[r2SCAN+rVV10] TaS3 (P21/m): absorption cross section per unit volume of a small sphere in water from 400 to 700 nm = 17 μm²/μm³, absorption cross section per unit volume of a small sphere in water from 700 to 1350 nm = 3.2 μm²/μm³